polar o-HfO2 with 6.25% of the cations replaced by Si, (001) thin film under -2% epitaxial strain, equal biaxial, one Hf30Si2O64 SQS supercell, single-domain, Cartesian 1 along the longest lattice vector of the polar cell, 3 along +P with fluorite as the zero of polarization
functional: DFT-LDA
remark: not checked against measurements
d33,eff of a clamped film along the film normal: -2.25 pm/V

HfO2:Mg (Pca2₁, 3.12% cation-site substitution, 1.56% of O sites vacant for charge balance), fully relaxed, one Hf31MgO63 SQS, lowest unconstrained polarization switching pathway found for 32 f.u.
functional: DFT-LDA
remark: not checked against measurements
energy barrier for polarization reversal: 53.1 meV per formula unit

the aqueous oxidation of the Ge-Si bond of GeH(OH)2-SiH3 (a cluster model of SiGe) by H2O2, 3 further explicit waters, etchant at 1 mol/L, multistep oxidation
functional: LC-ωPBE-D3(BJ)/SMD//B3LYP-D4
remark: this method missed its lab check
free energy of the pre-reaction complex with respect to the isolated reactants at 25 °C: 23.0 kJ mol⁻¹
Gibbs free energy of the first intermediate (bond intact) relative to the separated reactants at 25 °C: 87.4 kJ mol⁻¹
Gibbs free energy of TS2 (Ge–Si bond cleavage with H transfer) relative to the separated reactants at 25 °C: 104.6 kJ mol⁻¹
G(INT2) − G(separated reactants) at 25 °C (bond cleaved, no new bond in its place): 62.0 kJ mol⁻¹
Gibbs energy of the third intermediate relative to the separated reactants (with the bond broken and nothing in its place, 25 °C): 67.5 kJ/mol
Gibbs energy of the fourth transition state relative to the separated reactants (Si-O breaks and 3 H transfers, 25 °C): 85.0 kJ/mol

bare (0001) face of ruthenium, (2,4-dimethylpentadienyl)(ethylcyclopentadienyl)ruthenium adsorbed on a full inhibitor layer of butylphosphonic acid (bound by BuPO3H2 → PC4H10O3* + ½ H2; 5.7 per nm²), 1.57 nm² supercell
functional: r2SCAN+rVV10
remark: the reference layer relaxed to a lower form
d_min(C_molecule–H_inhibitor): 2.65 Å
precursor Ru height above the top non-hydrogen atom of the undisturbed layer: 3.0 Å
Bader charge of the adsorbate: 0.00 e

amorphous Si3N4 with 4.3 NH2 and 4.3 NH per 100 Å² of surface, Si3H8 adsorbed, 1.16 nm² supercell
functional: transition-state theory on rev-vdW-DF2//r2SCAN+rVV10
remark: not checked against measurements; one patch of a glass that a learned potential made; the slab has a lower form
base-10 logarithm of the rate constant for desorption of the intact molecule in s⁻¹ at 150 °C: 12.1

scission of CH3CH(O)CH2NC* into CH2CH(O)CH2NC* and H* on the (100) face of the δ phase of Ni2Si terminated by Ni (axes b < a < c)
functional: r2SCAN+rVV10//rev-vdW-DF2
remark: the same calculation in rev-vdW-DF2 missed its lab check
intrinsic activation energy of the surface step, from the adsorbed reactant: 1.04 eV

elementary step P2* → 2P* on the Ir(211) surface
functional: harmonic transition-state theory on r2SCAN+rVV10//rev-vdW-DF2
remark: the same calculation in rev-vdW-DF2 missed its lab check on barriers
log10 kb (s⁻¹ per site, unit coverages) at 300 °C: -2.3

gas-phase reaction Hf(MeCp)2Me(OMe) → Hf(MeCp)2HMe + HCHO
functional: ωB97M-V//PBE0-D3(BJ)
remark: not checked against measurements
HTS − H_reactants at 298 K, single step: 235.3 kJ mol⁻¹
single-step barrier height in Gibbs free energy at 298 K and 1 bar: 242 kJ mol⁻¹
single-step barrier height in Gibbs free energy at 500 K and 1 bar: 244 kJ mol⁻¹
single-step barrier height in Gibbs free energy at 700 K and 1 bar: 246 kJ mol⁻¹

gas-phase dissociative electron attachment e⁻ + SiBr(OMe)2 → Si(OMe)2 + Br⁻
functional: r2SCAN-D4//ωB97X-D3(BJ)
remark: not checked against measurements
reaction threshold energy from thermochemistry at 0 K: -0.94 eV

amorphous oxide with a metal composition of In:Ga:Zn = 4:1:1, O atom (bonded to 1 In, 1 Ga and 1 Zn; 3.89 Å from the defect) at interstitial H (charge +1; as a hydroxyl; nearest metals Zn at 2.5 Å, In at 2.6 Å, Ga at 2.6 Å, In at 2.7 Å and In at 3.0 Å)
functional: HSE06 on r2SCAN geometries
remark: such values missed their lab check; a learned potential made the glass
C_Q(¹⁷O): 6.08 MHz

Mo (Im-3m, cubic), F–vacancy complex
functional: r²SCAN
remark: not checked against measurements
log₁₀ cv for 50% F trapping at 100 °C (cv in vacancies per host atom): -47.9
log₁₀ cv for 50% F trapping at 400 °C (cv in vacancies per host atom): -26.9
log₁₀ cv for 50% F trapping at 800 °C (cv in vacancies per host atom): -17.2

amorphous phase of InGaZnO4 (270 K/ps quench), O atom (bonded to 1 In, 2 Ga and 1 Zn; 3.96 Å from the defect) at interstitial H (charge +1; as a hydroxyl; nearest metals Zn at 2.5 Å, Zn at 2.5 Å, In at 2.7 Å, Ga at 3.0 Å and Ga at 3.0 Å)
functional: HSE06 on r2SCAN geometries
remark: such values missed their lab check; a learned potential made the glass
C_Q(¹⁷O): 2.16 MHz

atomic Cl adlayer on Si-terminated HfSi(210) (b < c < a), surface cell area 1.07 nm²
functional: RPBE//rev-vdW-DF2
remark: not checked against measurements; the surface itself rearranges
average formation energy per adsorbed species at 9.4 per square nanometre, relative to Cl2 in the gas phase: -1.52 eV

α-MoSi2 (I4/mmm), Ti on Mo's site
functional: r²SCAN
remark: not checked against measurements
relaxation volume: 1.1 Å^3
slope of the defect formation energy versus biaxial strain in the (001) plane (tensile positive): 30 meV/%
strain derivative of the defect formation energy under uniaxial tension along [100]: 11 meV/%

cuprite (Cu2O), Mg dopant on a Cu site (MgCu), most stable configuration of each charge state
functional: DD-r2SCAN
remark: not checked against measurements
V_rel (q = 0): -9.9 Å^3

methylated a-SiO2 (SiOCH model) with 2.8 Si-CH3 and 1.4 OH per nm², reaction PhCOOH → C7H5O2* + H* (by O-H scission, opening one of the surface's Si-O bonds; PhCOOH = benzoic acid), at a gas pressure of 10 Pa, in a 1.45 nm² simulation cell
functional: transition-state theory on ωB97M-V//r2SCAN+rVV10
remark: r2SCAN+rVV10 missed its lab check on sticking probabilities; one patch of a glass that a learned potential made; the slab may have a lower form; with estimated vibrations
decadic logarithm of the rate coefficient in s⁻¹ for reaction out of the adsorbed state at 250 °C: -4.0

diamond cubic Si, In–Sb defect pair (InSi–SbSi), charge 0, atom: In with 3 Si at 2.50 Å and 1 Sb at 2.74 Å, part of the defect
functional: r2SCAN ΔSCF
remark: such values missed their lab check, which had only other elements; one k-point can split like atoms by about 0.3 eV
In 3d binding energy minus that of indium substituting for silicon in charge state -1: 0.59 eV
initial-state term of ΔEB(In 3d) (reference: In on the Si site, defect charge -1): 0.56 eV
In 3d XPS shift due to final-state effects (referenced to indium substituting for silicon in the -1 charge state): 0.03 eV

2×1-reconstructed Si0.5Ge0.5(100) surface, one H per dimer atom, after 3.3 H per square nanometre are replaced by I, 1.23 nm² surface cell
functional: HSE06//r2SCAN+rVV10
remark: one random arrangement of the alloy; r2SCAN+rVV10 missed its lab check on level shifts
vacuum level shift relative to the unmodified surface, referenced to the electrostatic potential deep in the slab: 0.84 eV

Ni5Al3 (Cmmm, orthorhombic), Ni antisite on the Al site (NiAl), D2h site of multiplicity 2, lattice parameter a smaller than b
functional: PBEsol + dilute-defect thermodynamics
remark: not checked against measurements
Arrhenius formation energy at 300 °C at exact stoichiometry: 0.44 eV
apparent activation energy of defect formation at 300 °C for a 0.2 at.% Al excess: 0.88 eV
apparent activation energy of defect formation at 300 °C for a 0.2 at.% Ni excess: 0.00 eV

AlH2(CH3) adsorbed on Al-terminated theta-CuAl2(001)
functional: RPBE//rev-vdW-DF2
remark: the same calculation in rev-vdW-DF2 missed its lab check
adsorption energy E_ads (negative = bound): -1.51 eV
reaction energy of formation from solid aluminum, gaseous CH4 and gaseous H2: 0.04 eV

ZrO2:La (Pca2₁, 6.25% cation-site substitution, 1.56% of O sites vacant for charge balance), (111) thin film under -2% biaxial strain, one quasirandom Zr30La2O63 supercell
functional: r2SCAN+rVV10
effective coordination number of La: 6.9
mean interatomic distance from La to its bonded neighbors: 2.403 Å
effective coordination number of Zr: 6.6
mean interatomic distance from Zr to its bonded neighbors: 2.130 Å
effective coordination number of O: 3.3
mean interatomic distance from O to its bonded neighbors: 2.135 Å

amorphous In-Ga-Zn oxide (In:Ga:Zn = 3:1:2), Ga atom (neighbours O at 1.83, 1.85 and 1.86 Å; H at 1.60 Å; nearest metal Ga at 3.10 Å; 1.6 Å from the defect) at an O vacancy holding one H (charge +1; as H on metal; the missing O was bonded to 2 In and 1 Ga; nearest metals Ga at 1.8 Å, In at 2.2 Å, In at 2.4 Å, Ga at 3.4 Å and Zn at 3.5 Å)
functional: r²SCAN
remark: not checked against measurements; a learned potential made the glass; without the cell's charged background, about 0.2 eV higher per unit of positive charge; with the core hole its sign may differ
Ga 1s BE shift (initial state only) vs. mean Ga BE of the defect-free film: 0.63 eV
defect-induced initial-state shift in the Ga 1s binding energy of the same atom: 0.55 eV

surface decomposition of SiClF3* to SiClF2* + F* on the Si termination of NiSi2(111)
functional: r2SCAN+rVV10//rev-vdW-DF2
remark: the same calculation in rev-vdW-DF2 missed its lab check
intrinsic activation energy of the surface step, from the adsorbed reactant: 1.08 eV
transition-state energy relative to the gas-phase reactant: 0.79 eV

freestanding ZrO2 membrane with (100) faces and 6 cation layers, derived from the monoclinic P21/c polymorph, lattice relaxed parallel to the surface, original as-cut areas, both faces bare
functional: one-shot HSE06 on r2SCAN+rVV10 orbitals and geometries
remark: this method missed its lab check; the k-mesh can miss a band edge
ionisation energy from the bulk band edge (mean of both faces): 8.52 eV